Calculated properties

[r2SCAN meta-GGA] Na14F13 [Fm-3m, cubic]: theoretical Kane energy at the minimum direct band gap = 1.06 eV
[r2SCAN+rVV10] PrPdIn [P-62m, hexagonal]: ωp (maximum over directions) = 4.32 eV, ħω_p,max − ħω_p,min = 1.33 eV
[r2SCAN meta-GGA] ScOCl [Cmcm]: magnetic moment = 0.0 μ_B/atom
[r2SCAN, from the Fermi surface] Ta2Mn3OsC [P4/mmm, tetragonal]: average Drude plasma frequency = 3.79 eV
[r2SCAN+rVV10] K2HfF6 [P-3, trigonal]: crystal density = 4.51 g/cm^3, E_compound − E_competing phases = 34 meV per atom, cohesive energy of the solid = 5.26 eV atom⁻¹; vs observed: K2HfF6 (C2/c): density = 4.76 g/cm³
[r2SCAN meta-GGA] Lu3MgPd4 [Im-3m, cubic]: width of the photon-energy interval showing hyperbolic behaviour = 0.00 eV, chroma √(a*² + b*²) = 25, lightness index L* = 81, color coordinate a* = 11, b* color value (+ yellow, − blue) = 23, minimum principal-axis plasma energy ħω_p,min = 6.28 eV
[r2SCAN meta-GGA] K2BaCr2O8 [R-3m, rhombohedral]: volume per atom = 16 Å^3/atom
[r2SCAN+rVV10] Pb5Bi2O4F8 [Imm2] (remark: without LO-TO splitting): highest phonon wavenumber at q = 0 (without LO–TO splitting) = 491 cm⁻¹